Simulation summary

According to DFT-PBEsol, Ta4O5 (space group I4/m) has a volume of 10.8 Å³/atom.

At the DFT-PBEsol level, V3MnO8 (space group Cm) shows a volume of 11.1 Å³/atom.

According to MACE-MPA-0 (machine-learned potential), Sc5Ni (space group P63/mmc) has a volume of 21.7 Å³/atom.

At the DFT-PBEsol level, V5Se4 (space group I4/m) (at 4 GPa) shows a volume of 14.9 Å³/atom.

According to DFT-PBEsol, InGaPSb (space group R3m) has a volume of 27.0 Å³/atom.

At the MACE-MPA-0 (machine-learned potential) level, Pb3HgSSe3 (space group Cm) shows a volume of 30.7 Å³/atom.

At the DFT-r2SCAN level, La2SbTe (space group Cmme) shows a volume of 34.8 Å³/atom.

At the DFT-PBEsol level, Zr2Cu3AgGe4 (space group C222) shows a volume of 15.8 Å³/atom.

At the PET-OMAD-S (machine-learned potential) level, LaLiCdAs2 (space group P3m1) (ε_biax = -0.75% in the (0001) plane) shows a volume of 23.0 Å³/atom.

According to DFT-r2SCAN, SrMg2Ti2O7 (space group P1) (Cm-type order, 67% pairs of dissimilar atoms) has a volume of 11.3 Å³/atom.

At the DFT-HSE06 level, Ca2AsH (space group P4/nmm) shows a volume of 20.1 Å³/atom.

According to PET-OMat-S (machine-learned potential), ScBi (scandium monobismuthide) (space group Pm-3m) has a volume of 26.0 Å³/atom.